Simulation summary

SrPbTi2SnO8 (Cm, monoclinic); LAK (remark: doubtful); average electron effective mass: 3.76 m0
Ag2AlBSe4 (I-4); r2SCAN-L; average electron effective mass: 0.16 m0
ScYAl2N4 (scandium yttrium aluminum nitride) (P2/m, monoclinic); DFT (PBEsol) (remark: doubtful); average electron effective mass: 0.34 m0
AgCuZnSnTe4 (I-4, tetragonal); HSE06 hybrid DFT; average electron effective mass: 0.06 m0
BeHg3TeS3 (R3m); optB88-vdW (remark: doubtful: the gap is so narrow that the bands may be inverted); average electron effective mass: 0.06 m0
Sr2Ga2Si2PN5 (P1); r2SCAN meta-GGA; average electron effective mass: 0.41 m0
Ga2Al2BAs5 (R3m, rhombohedral); TASK; average electron effective mass: 0.11 m0
post-aragonite strontium carbonate; optB88-vdW (remark: doubtful); average electron effective mass: 2.71 m0
K3AuI2 (potassium gold iodide) (I4/mmm, tetragonal); HSE06 hybrid DFT; average electron effective mass: 0.62 m0
BaSr3O3 (barium strontium oxide) (R3m, rhombohedral); DFT (PBEsol); average electron effective mass: 0.30 m0
AgBiF4 (silver bismuth fluoride) (P4/mmm, tetragonal); r2SCAN meta-GGA; average electron effective mass: 0.50 m0
MgGe3O4 (I4mm); optB88-vdW; average electron effective mass: 0.80 m0
Al5NP4 (I-4, tetragonal); DFT (PBEsol) (remark: doubtful); average electron effective mass: 0.30 m0
SrCdC2N4 (R-3m, rhombohedral), SL with (m, n) = (1, 1); optB88-vdW; average electron effective mass: 0.68 m0
Rb2Mg2H4ClF (I4/mmm); HSE06 hybrid DFT; average electron effective mass: 0.38 m0
SrCaPb2O6 (strontium calcium lead oxide) (Pmc21, orthorhombic); r2SCAN meta-GGA; average electron effective mass: 0.51 m0
MgZn3O2S2 (C2, monoclinic); HISS; average electron effective mass: 0.25 m0
ScSiTe3 (P-31m, trigonal); rVV10; average electron effective mass: 0.52 m0
Ba3Lu2S6 (barium lutetium sulfide) (I4/mmm, tetragonal); r2SCAN+D3(BJ)-ATM; average electron effective mass: 0.91 m0
Ga4Al4TeSe7 (P3m1, trigonal); r2SCAN+D3(BJ)-ATM; average electron effective mass: 0.58 m0
CsLiSe (cesium lithium selenide) (P-6m2, hexagonal); MGGAC; average electron effective mass: 0.39 m0
Cd2Zn2SSe3 (Amm2, orthorhombic); AK13; average electron effective mass: 0.22 m0
NaZrAsO5 (C2/c); AM05; average electron effective mass: 0.53 m0
SrCaO2 (strontium calcium oxide) (I41/amd, tetragonal); r2SCAN meta-GGA; average electron effective mass: 0.54 m0